{"compound": "orthorhombic Ge2 Ti1 V1", "space_group": "Cmmm, No. 65", "method": "GGA-PBEsol", "density of states within about 0.2 eV of the Fermi energy [states/eV per atom]": 0.692, "average Fermi velocity [10⁵ m/s]": 3.130}
{"compound": "Nb2CN", "space_group": "R-3m", "system": "+1% biaxial strain in the (10-10) plane", "method": "GGA-PBEsol", "density of states within about 0.2 eV of the Fermi energy [states/eV per atom]": 0.318, "average Fermi velocity [10⁵ m/s]": 7.292, "E_strain [meV/atom]": 3.905, "⟨σ∥⟩ (tension positive) [GPa]": 5.916}
{"compound": "ZrTiSi4", "space_group": "F222", "system": "+0.8% uniaxial strain along [010]", "method": "GGA-PBEsol", "density of states within about 0.2 eV of the Fermi energy [states/eV per atom]": 0.360}
{"compound": "Ta2Co", "space_group": "I4/mcm", "method": "GGA-PBE", "density of states within about 0.2 eV of the Fermi energy [states/eV per atom]": 0.828}
{"compound": "rhombohedral Al2 As4 Ga3 N1", "space_group": "R3m, No. 160", "method": "GGA-PBE", "density of states within about 0.2 eV of the Fermi energy [states/eV per atom]": 0.073}
{"compound": "trigonal Ni1 Pd1", "space_group": "P-3m1, No. 164", "method": "vdW-DF2", "density of states within about 0.2 eV of the Fermi energy [states/eV per atom]": 1.928, "average Fermi velocity [10⁵ m/s]": 1.946, "near-EF spin polarization [%]": -76.42, "largest single-site spin moment (m_max) [μ_B]": 0.782}
{"compound": "W4RuNi", "space_group": "R-3m", "method": "GGA-PBE", "density of states within about 0.2 eV of the Fermi energy [states/eV per atom]": 1.001}
{"compound": "cubic Ag1 Li3", "space_group": "Fm-3m, No. 225", "method": "PBE+D3(BJ)", "density of states within about 0.2 eV of the Fermi energy [states/eV per atom]": 0.369, "average Fermi velocity [10⁵ m/s]": 7.457}